Calculated properties

Crystal, Case, Method, Remark, "Segregation energy at the most stable site, relative to a substitutional site in bulk WSi₂ (negative = favorable segregation) [eV]"
C11b WSi₂ with S substituted on Si sites at the (114)[11̄0] symmetric tilt grain boundary, area per solute atom of 0.82 nm², DFT-r2SCAN, not checked against measurements, -1.49